Simulation summary

Task: estimate the DFT-r2SCAN result for Rh6PtGa intermetallic in C2/m, monoclinic.
Answer: N(EF) including spin-orbit coupling 1.16 per eV per atom

Q: What does DFT-HSE06 give for strontium calcium manganese oxide (SrCa3Mn2O8) in P4mm, tetragonal?
A: The calculated Eg is 2.5 eV.

Q: What does DFT-r2SCAN give for magnesium aluminum boride (Mg4AlB10) in P6/mmm, hexagonal?
A: The absorption cross section per particle volume (C_abs/V) for a small sphere immersed in water, 400 to 700 nm is 34 μm²/μm³ and the absorption cross section per particle volume (C_abs/V) for a small sphere immersed in water, 700 to 1350 nm is 8.1 μm²/μm³.

Q: What does DFT-r2SCAN give for Pd5Pt5Zn2 intermetallic in C2/m, monoclinic (remark: metallic, and in good metals electrons carry most of the heat)?
A: The Pugh's ductility index (B/G) is 3.56, the longitudinal wave speed cL is 4.34 km/s, the transverse speed of sound is 1.96 km/s, the Debye sound velocity vD is 2.21 km/s, the θD is 268 K and the amorphous limit of the lattice thermal conductivity is 0.76 W/(m K).

Task: estimate the DFT-r2SCAN result for BaSr3In intermetallic in P21/c, monoclinic.
Answer: average partial charge on barium by Bader partitioning 0.97 e, average partial charge on strontium by Bader partitioning 0.58 e and average partial charge on indium by Bader partitioning -2.69 e

Q: What does r2SCAN+rVV10 give for C15H10AgN5O4 in P21, monoclinic?
A: The V/N is 10 Å^3/atom.

Task: estimate the DFT-r2SCAN result for nickel palladium selenide (Ni2PdSe4) in P-1, triclinic.
Answer: compression modulus 81 GPa

Q: What does r2SCAN+rVV10 give for C14H11Br2N in P21, monoclinic?
A: The electron DOS effective mass is 12 mₑ, the effective conduction band density of states (300 K) is 1e+21 cm^-3, the gap to the next-higher conduction band is 0.00 eV, the hole effective mass is 7.9 mₑ, the mdh* is 7.4 mₑ and the VB effective density of states at 300 K is 5e+20 cm^-3.

Task: estimate the r2SCAN+U+rVV10 result for barium manganese tin fluoride (BaMnSn2F8) in P-1, triclinic.
Answer: calculated Eg 3.5 eV

Q: What does DFT-r2SCAN give for Al2Cu2PdFeHf2 in P-4m2, tetragonal?
A: The second-order elastic constant C11 is 235 GPa, the second-order elastic constant C12 is 88.4 GPa, the second-order elastic constant C13 is 128 GPa, the second-order elastic constant C33 is 199 GPa, the second-order elastic constant C44 is 73.6 GPa and the second-order elastic constant C66 is 37.8 GPa.

Task: estimate the DFT-r2SCAN result for Sc5Rh4Ag in P4/mmm.
Answer: shear modulus 55.1 GPa, Young's modulus E 145 GPa, Poisson ratio 0.31, theoretical density 7.17 g cm⁻³, bulk modulus (K) 130 GPa and universal elastic anisotropy index 0.09

Q: What does DFT-r2SCAN give for chromium cobalt germanide (CrCoGe) in P63/mmc, hexagonal?
A: The principal component of the electric field gradient at the chromium site is -0.23 ×10²¹ V/m², the EFG asymmetry (Cr) is 0.00, the absolute value of eQV_zz/h at the chromium nucleus is 0.837 MHz, the highest Cr NQR frequency is 0.419 MHz, the principal component of the electric field gradient at the cobalt site is 2.11 ×10²¹ V/m² and the EFG asymmetry (Co) is 0.00.

Task: estimate the DFT-r2SCAN result for Mn6AlGe in P4/mmm.
Answer: ε″ (interband, 3 eV) 14 and ε″ (interband, 5 eV) 9.2

Q: What does r2SCAN shifted to the HSE06 gap give for CsTaP2O8 in C2/m, monoclinic?
A: The long-wavelength limit of the optical refractive index n∞ is 1.67, the high-frequency dielectric constant is 2.77, the index of refraction at 589 nm is 1.69, the long-wavelength Δn is 0.019, the refractive-index anisotropy at 589 nm is 0.022 and the Abbe coefficient is 37.

Q: What does DFT-r2SCAN give for calcium palladium gold arsenide (Ca2PdAuAs2) in P-6m2, hexagonal?
A: The Pd 4d electron count per atom (filled states) is 9.5, the occupied Pd 4d band centre relative to EF is -2.78 eV, the Au 5d electron count per atom (filled states) is 9.7, the occupied Au 5d band centre relative to EF is -4.96 eV, the As 4s electron count per atom (filled states) is 1.7 and the occupied As 4s band centre relative to EF is -11.00 eV.

Q: What does DFT-r2SCAN give for palladium silver selenide (Pd14AgSe) in Amm2, orthorhombic?
A: The principal component of the electric field gradient at the silver site is 6.12 ×10²¹ V/m², the EFG asymmetry (Ag) is 0.04, the principal component of the electric field gradient at the selenium site is -3.42 ×10²¹ V/m² and the EFG asymmetry (Se) is 0.63.